When beryllium vacancies in wurtzite beryllium monoxide (P6$_3$mc) (charge -2) is calculated with DFT-PBEsol (remark: a lower structure may have been missed; this charge state may not be the stable one), the vacancy–O distance (3 nearest O atoms) is 1.79 Å and the separation between the vacancy and its 4th closest O atom is 1.83 Å.
We ran DFT-PBEsol on gallium vacancies in β-gallium sesquioxide (tetrahedral Ga site, charge -3) (remark: a lower structure may have been missed; this charge state may not be the stable one) and found that its vacancy–O distance (2 nearest O atoms) is 1.91 Å, its d(vacancy–O) for the 3rd closest O is 1.99 Å and its separation between the vacancy and its 4th closest O atom is 2.02 Å.
We ran DFT-r2SCAN on oxygen vacancies in monoclinic zirconium(IV) oxide (P2$_1$/c) (fourfold O site, charge +2) (remark: a lower structure may have been missed; this charge state may not be the stable one) and found that its separation between the vacancy and its 4th closest O atom is 2.51 Å.
When a vacancy on Zn's site in ZnInGaO4 (R3m) (ordered model, charge -2) is calculated with DFT-r2SCAN (remark: a lower structure may have been missed; this charge state may not be the stable one), the shortest vacancy–O distance is 2.06 Å, the separation between the vacant lattice site and the 2nd through 4th closest neighboring oxygen atoms is 2.22 Å and the separation between the vacancy and its 5th closest O atom is 2.58 Å.
We ran DFT-HSE06 on indium vacancies in bixbyite diindium trioxide (Ia$\bar{3}$) (C2-symmetric In site, charge -3) (remark: a lower structure may have been missed; this charge state may not be the stable one) and found that its vacancy–O distance (2 nearest O atoms) is 2.26 Å, its d(vac–O) for the 3rd–4th nearest O atoms is 2.48 Å and its d(vacancy–O) for the 5th–6th closest O is 2.53 Å.